DFT results

We ran rev-vdW-DF2 on the hydrogen adatom on the (10-15) face of ruthenium with a pre-existing C5H5 adlayer of 1.8 rings per nm² (1.69 nm² cell) and found that its q_ads (Bader) is -0.29 e, its adsorbate-induced work function change is 0.01 eV and its highest-frequency harmonic mode of the adsorbate is 1127 cm-1.

We ran r2SCAN+rVV10 on BF3 adsorbed on hydroxylated monoclinic HfO2(001), with 7.6 bridging OH per nm² (coverage 0.95 per nm², intact) and found that its adsorbate net charge from Bader analysis is -0.03 e and its E_vac(after adsorption) − E_vac(before adsorption) is 0.59 eV.

When TiI4 on Al-terminated γ-TiAl(110) with 8.8 H nm⁻² preadsorbed (1.37 nm² cell) is calculated with rev-vdW-DF2, the q_ads (Bader) is -1.53 e, the adsorbate-induced work function change is 0.82 eV and the highest-frequency harmonic mode of the adsorbate is 187 cm-1.

When the TaCl adsorbate on the silicon-terminated (10-12) face of TaSi2 already covered by 15.7 additional silicon atoms per square nanometer (1.53 nm² cell) is calculated with rev-vdW-DF2 (remark: an adsorbed state may be short-lived; the layer has a lower arrangement that the search missed; the layer is metastable), the q_ads (Bader) is 0.54 e, the adsorbate-induced work function change is 0.13 eV and the highest-frequency harmonic mode of the adsorbate is 326 cm-1.

When CCHCCCHCHCC adsorbed on the Rh (100) facet is calculated with rev-vdW-DF2, the q_ads (Bader) is -1.07 e, the Δφ on adsorption at 1.16 nm² per adsorbate is -0.69 eV and the highest-frequency harmonic mode of the adsorbate is 3087 cm-1.

We ran r2SCAN+rVV10 on OH adsorbed on α-quartz SiO2(0001) with 9.7 F per nm² (coverage 0.70 per nm², intact) and found that its adsorbate net charge from Bader analysis is -0.01 e, its E_vac(after adsorption) − E_vac(before adsorption) is -0.06 eV and its size of the Hirshfeld-partitioned spin moment on the adsorbed species is 0.96 μB.

We ran r2SCAN+rVV10 on pyridine adsorbed on AlN(10-10), with one NH2 on each top Al and one H on each top N (coverage 1.08 per nm², intact) and found that its adsorbate net charge from Bader analysis is 0.00 e and its E_vac(after adsorption) − E_vac(before adsorption) is -0.15 eV.

We ran rev-vdW-DF2 on AlH2 on Al-terminated Al3Ta(110) with 17.9 Ta atoms per nm² preadsorbed (1.4 nm² cell) (remark: an adsorbed state may be short-lived) and found that its q_ads (Bader) is -0.52 e, its adsorbate-induced work function change is 0.10 eV and its highest-frequency harmonic mode of the adsorbate is 1241 cm-1.

When CHNC(CH3)NCH on Al/Ru-terminated RuAl(110) is calculated with rev-vdW-DF2 (remark: some starts fell apart, so it may be short-lived), the q_ads (Bader) is -1.40 e, the Δφ on adsorption at 1.01 nm² per adsorbate is -0.89 eV and the highest-frequency harmonic mode of the adsorbate is 3033 cm-1.

When OH adsorbed on Al/Rh-terminated RhAl(110) precovered with 3.0 AlCl per nm² (1.01 nm² cell) is calculated with rev-vdW-DF2 (remark: the search may have missed a lower arrangement of the layer), the q_ads (Bader) is -0.76 e, the adsorbate-induced work function change is -0.26 eV and the highest-frequency harmonic mode of the adsorbate is 3690 cm-1.

When SiCl4 adsorbed on the F-precovered (14.5 nm⁻²), Si-terminated (112) surface of tetragonal MoSi2 (1.24 nm² cell) is calculated with rev-vdW-DF2 (remark: the surface itself rearranges; the layer has a lower arrangement that the search missed; may include a further rebuilding of the surface), the q_ads (Bader) is 0.05 e, the adsorbate-induced work function change is -0.33 eV and the highest-frequency harmonic mode of the adsorbate is 601 cm-1.

When the hydrogen adatom on the (111) face of iridium with a pre-existing C5H5 adlayer of 2.5 rings per nm² (1.61 nm² cell) is calculated with rev-vdW-DF2, the q_ads (Bader) is -0.12 e, the adsorbate-induced work function change is 0.01 eV and the highest-frequency harmonic mode of the adsorbate is 2069 cm-1.

When MoOCl3* on Cl-precovered Mo(110), 8.0 Cl nm⁻² (1.12 nm² cell) is calculated with rev-vdW-DF2 (remark: the layer rearranges into a higher form than its reference, and a lower one may exist), the q_ads (Bader) is -1.36 e, the adsorbate-induced work function change is 0.76 eV and the highest-frequency harmonic mode of the adsorbate is 599 cm-1.

When EtSH/InAs(110) (clean surface) (coverage 0.64 per nm², intact) is calculated with r2SCAN+rVV10, the adsorbate net charge from Bader analysis is 0.08 e and the E_vac(after adsorption) − E_vac(before adsorption) is -0.42 eV.